According to DFT (r2SCAN), As migration along the Σ5 (210)[001] symmetric tilt grain boundary in fcc Cu (remark: this method missed its lab check; may depend on the cell's width) has a total activation energy for diffusion along [1-20] of 1.21 eV, a change in diffusion activation energy from bulk to boundary (direction of lowest activation energy) of -0.67 eV and an activation energy of the triple product sδD_gb minus that of bulk diffusion (easiest direction) of -1.37 eV.